First-principles data

rev-vdW-DF2 run on reaction Ni(tmeda)Cl2* → Ni(tmeda)Cl* + Cl* on Al/Ni-terminated NiAl(110) precovered with 3.0 CH3CH(CH2)CH3 per nm², 1.64 nm² cell, tmeda: tetramethylethylenediamine (remark: the barrier may be far too high, as the path may not begin at the reactant's lowest pose) finished: breaking Ni-Cl bond distance at the TS = 2.64 Å, ν_imag of the transition state (magnitude, slab frozen) = 29 cm-1, net Bader charge on the adsorbate in the activated complex = -0.78 e, ZPE correction to Ea,fwd = -0.01 eV